First-principles data

Formula, Space group, Case, Method, Remark, Result
gas-phase dissociation Zr(vinyl)(NMe2)3⁻ → Zr(vinyl)(NMe2)2⁻ + NMe2, -, -, ωB97M-V//ωB97X-D3(BJ), not checked against measurements; the ion is at best metastable, D(0 K) 3.57 eV
"C-substituted o-Hf0.5Zr0.5O2 (Pca2₁, polar) with C on 3.12% of anion sites and compensating vacancies on 3.12% of O sites", -, "fully relaxed Hf16Zr16C2O60 supercell, one special quasi-random structure", HSE06 on r2SCAN+rVV10 geometries, not checked against measurements, calculated band-gap energy (counting any defect levels) 3.35 eV
clean Mo(110), -, "C atom (bonded to H, 2 C and Ru; one of 4 alike) of intact adsorbed (2,4-dimethylpentadienyl)(ethylcyclopentadienyl)ruthenium, coverage 0.89 × 10¹⁴ cm⁻²", PBEsol ΔSCF on r2SCAN+rVV10 geometries, "its lab check passed, but had no case like this; partly dissociated, with a bond stretched by over 18%; a charge-transfer final state, so the main line may lie higher", "C 1s core-level binding energy (CLBE, Fermi-level reference, aligned to one measured peak) 284.74 eV"
fluorinated anatase TiO2(101) (10.3 F nm⁻²), -, "ligand transfer F* + AlCl(CH3)2 → CH3* + AlFCl(CH3), which hands CH3 to a top Ti atom (originally bonded to 4 O and 2 F), lateral cell area of 1.16 nm²", rev-vdW-DF2//r2SCAN+rVV10, r2SCAN+rVV10 missed its lab check on barriers; a higher saddle may lie on the way; the path was followed in a higher electronic state, "relative energy of the transition state, with the separated reactants as zero 0.01 eV; energy barrier of the back reaction from the adsorbed products 0.51 eV"
intermediate formed when CoCl2 undergoes gas-phase ligand exchange with SiH2Cl2 to yield CoHCl and SiHCl3, -, "quartet, with both the old and the new bonds, off the path", ωB97X-D3(BJ), -, separation of the silicon and chlorine atoms between which the reaction forms a bond 2.20 angstrom; Si-Cl Mayer bond order (bond formed by the reaction) 0.81
single Nb adatom at an A step (with a square microfacet) of Pt(111), -, -, transition-state theory on PBEsol, "the same calculation in r2SCAN+rVV10 missed its lab check on barriers; the adatom is metastable, as it's lower once it enters or rearranges the surface", per-path rate constant for interlayer hopping down the step at 25 °C 6.3e-10 s⁻¹; per-path rate constant for interlayer hopping down the step at 100 °C 1.5e-05 s⁻¹; per-path rate constant for interlayer hopping down the step at 250 °C 1.5 s⁻¹; per-path rate constant for interlayer hopping down the step at 400 °C 860 s⁻¹
cassiterite (tin(IV) oxide), -, "substitutional molybdenum impurity at the tin site, charge +1, spin 1/2, about D2h symmetry, nucleus: Sn with 6 O at 2.05 to 2.10 Å, 3.21 Å from the atom with the most spin, mean of 2 alike", HSE06, -, spin density integrated over the atom's Voronoi cell 0.018 electrons; s-projected spin magnetization within the atom's PAW sphere 0.019 electrons; local p-channel spin population (PAW-sphere projection) 0.008 electrons; d-orbital spin population in the atom's PAW sphere 0.002 electrons; f-orbital spin population in the atom's PAW sphere 0.001 electrons
periodic bulk crystal of MnCl2, R-3m, etch reaction MnCl2(s) + HCOOH(g) → MnCl(HCOO)(g) + HCl(g), HSE06-D3(BJ)//r2SCAN+rVV10, only r2SCAN+rVV10 has a lab check's verdict, energy of the overall reaction per atom removed 2.65 eV
alpha-aluminum(III) oxide, R-3c, "defect pair of a substitutional fluorine impurity at the oxygen site and a substitutional fluorine impurity at the oxygen site, charge +1, spin 1/2, about C2 symmetry, nucleus: O with 4 Al at 1.86 to 2.03 Å, 1.86 Å from the atom with the most spin, mean of 2 alike", HSE06, this charge is never the stable one, ¹⁷O hyperfine coupling (Axx + Ayy + Azz)/3 -64.2 MHz; ¹⁷O anisotropic HFCC A_aniso (A∥ = A_iso + 2A_aniso) -4.20 MHz; ¹⁷O NQCC 2.72 MHz; quadrupolar asymmetry parameter ηQ 0.46; spin density integrated over the atom's Voronoi cell 0.036 electrons; s-projected spin magnetization within the atom's PAW sphere 0.007 electrons
a-InGaZnO (In:Ga:Zn = 2:3:1), -, "O atom (bonded to 2 Ga and 2 Zn; 3.75 Å from the defect) at interstitial H (charge +1; as a hydroxyl; nearest metals Zn at 2.3 Å, Ga at 2.6 Å, In at 2.6 Å, In at 2.7 Å and Ga at 2.9 Å)", r2SCAN, "not checked against measurements; a learned potential made the glass; without the cell's charged background, about 0.2 eV higher per unit of positive charge; with the core hole its sign may differ", "initial-state ΔBE(O 1s) vs. the O mean in the defect-free film 0.56 eV; initial-state contribution to the O 1s binding energy shift, referenced to the same atom with no defect present 0.30 eV"
bare Ta(110), -, "Si atom (in ClSi; bonded to Cl, and to 4 Ta of the surface) of reacted SiCl4 (split into ClSi (on Ta) and 3 × Cl (on Ta)), coverage 0.81 per nm²", PBEsol ΔSCF on r2SCAN+rVV10 geometries, "its lab check passed, but had no case like this; other products may be lower", "Si 2p3/2 core-level binding energy (CLBE, Fermi-level reference, aligned to one measured peak) 99.14 eV"
a-InGaZnO (In:Ga:Zn = 1:2:1), -, "O atom (bonded to 2 Ga and 1 Zn; to 1 In, 2 Ga and 1 Zn without the defect; 2.76 Å from the defect) at interstitial H (charge -1; as a hydroxyl; nearest metals Ga at 2.4 Å, Ga at 2.4 Å, In at 2.8 Å, Ga at 2.9 Å and Ga at 3.0 Å)", HSE06 on r2SCAN geometries, "such values missed their lab check; a learned potential made the glass; it may ionize in a larger cell; metals trap two of the electrons, and in HSE06 such forms are almost never as stable as charge +1; includes a lasting rearrangement of the glass", ¹⁷O quadrupolar coupling constant C_Q 5.29 MHz
2HF-mediated cleavage of the Si–N bond in the SiO_xN_y cluster Si(OSiH3)(NH2)2–NHSiH3 in aqueous solution, -, "extra explicit H2O: 3, etchant: 1 mol/L, preassociated, mechanism: associative", ωB97M-V/SMD//B3LYP-D4, "this method missed its lab check; probably overstates the barrier, as another protonated group would leave first; another path, with a much lower barrier, may be taken instead; ωB97M-V's Si-N barriers are far below those from measured etch rates", activation free energy at 25 °C (largest rise from the reactants or any earlier minimum) 25.1 kJ mol⁻¹; log10 of the per-bond transition state theory rate in s⁻¹ at 25 °C with 1 M preformed etchant complex 8.4
formation of Mo(PF3)3* and N* from MoN(PF3)3* on the Mo/N-terminated β-Mo2N(001) slab, -, -, rev-vdW-DF2, -, "stretched Mo-N bond length in the TS geometry (bond breaking) 2.78 angstrom; TS imaginary mode frequency with a frozen slab (absolute value) 52 cm-1; net Bader charge of the adsorbate at the transition state -1.55 e; ZPE correction to Ea,fwd -0.01 eV"
amorphous In-Zn oxide (In:Zn = 1:3), -, "O atom (bonded to 1 In and 3 Zn; 3.14 Å from the defect) at an O vacancy holding one H (charge -1; as H on metal; the missing O was bonded to 1 In and 3 Zn; nearest metals In at 1.7 Å, Zn at 1.9 Å, Zn at 2.0 Å, Zn at 2.2 Å and Zn at 3.1 Å)", r2SCAN, "not checked against measurements; a learned potential made the glass; it may ionize in a larger cell; metals trap two of the electrons, and in HSE06 such forms are almost never as stable as charge +1; without the cell's charged background, about 0.2 eV higher per unit of positive charge; with the core hole its sign may differ", "initial-state ΔBE(O 1s) vs. the O mean in the defect-free film -0.04 eV; initial-state contribution to the O 1s binding energy shift, referenced to the same atom with no defect present -0.01 eV"
reaction Si2H6* → SiH3SiH2* + H* on Co/Si-terminated CoSi(100) precovered with 1.9 (Cp) per nm², -, simulation cell of 1.56 nm² in the surface plane, optB88-vdW//rev-vdW-DF2, the same calculation in rev-vdW-DF2 missed its lab check on clean surfaces' barriers; it may split as it lands, forward activation barrier from the adsorbed reactant 0.21 eV
NO adsorbed on Si/Ti-terminated Ti5Si3(0001), -, -, optB88-vdW//rev-vdW-DF2, the same calculation in rev-vdW-DF2 missed its lab check on binding energies; the program warned about an electronic state, "adsorption Gibbs free energy ΔG_ads(T, p) at T = 200 °C and p = 10 Pa, harmonic approximation -3.43 eV; adsorption Gibbs free energy ΔG_ads(T, p) at T = 300 °C and p = 10 Pa, harmonic approximation -3.18 eV; adsorption Gibbs free energy ΔG_ads(T, p) at T = 400 °C and p = 10 Pa, harmonic approximation -2.92 eV"
3C-SiC, F-43m, "N on C's site next to a vacancy of Si, 3C polytype, charge -1, spin 1, about C3v symmetry, nucleus: Si with 4 C at 1.87 to 1.89 Å, 4.64 Å from the atom with the most spin, mean of 3 alike", PBEsol on HSE06 geometries, the isotropic part lacks core polarization, ²⁹Si a_iso -1.68 MHz; b(²⁹Si) (A∥ = a + 2b) -0.37 MHz
elementary step CCC* + * → C2* + C* on Ni(111), -, -, harmonic transition-state theory on RPBE//rev-vdW-DF2, the surface itself rearranges, log₁₀ of the forward rate constant kf (s⁻¹) at 200 °C -3.7; log₁₀ of the forward rate constant kf (s⁻¹) at 300 °C -0.8; log₁₀ of the forward rate constant kf (s⁻¹) at 400 °C 1.2
β-Si3N4(10-10) functionalized with NH2 at 4.5/nm² and NH at 4.5/nm², -, "band of the symmetric C-H stretch of CH3 bonded to N (the lower in wavenumber of 2 such; one mode per cell) at the reacting site after the step N-H* + Hf(NMe2)4 → N-Hf(NMe2)3* + HNMe2, lateral cell size 1.3 nm²", PBEsol, the product may have lower forms, avg. bond length (stretching bonds) 1.119 angstrom
monoclinic zirconium(IV) oxide, -, "substitutional strontium impurity at the zirconium site, spin magnetic moments of 0 and 1 μB in charge states 0 and -1, respectively, metastable in charge state 0", HISS, "one charge is never the lowest (negative U); the carrier changes its orbital on the way; the host also self-traps holes; such barriers missed their lab check, and real ones can be far lower", classical barrier for hole capture at charge state -1 (configuration-coordinate diagram) 0.20 eV
"HfO2 + 3.12 at.% Sr + 6.25 at.% Ta (cation basis), orthorhombic Pbca, antipolar", -, "fully relaxed Hf29Ta2SrO64 supercell, one special quasi-random structure", HSE06 on r2SCAN+rVV10 geometries, not checked against measurements, calculated band-gap energy (counting any defect levels) 5.26 eV
gas-phase insertion reaction of SiHCl with RhCl3 giving Rh(SiHCl2)Cl2, -, -, ωB97X-D3(BJ), a ground state's spin is unsure, Rh–Cl interatomic distance for the bond that reacts in the first reactant 2.16 angstrom; Mayer bond order of the first reactant's reacting rhodium–chlorine bond 1.09; Hirshfeld charge of Rh in the first reactant 0.47 e
Al(N(CH3)2)2Cp adsorbed on Al-terminated NiAl(100), -, -, rev-vdW-DF2, "this method missed its lab check on binding energies; an adsorbate's ring lies on the surface, and has nearly left its metal", "adsorption Gibbs free energy ΔG_ads(T, p) at T = 200 °C and p = 10 Pa, harmonic approximation -2.49 eV; adsorption Gibbs free energy ΔG_ads(T, p) at T = 300 °C and p = 10 Pa, harmonic approximation -2.11 eV; adsorption Gibbs free energy ΔG_ads(T, p) at T = 400 °C and p = 10 Pa, harmonic approximation -1.73 eV"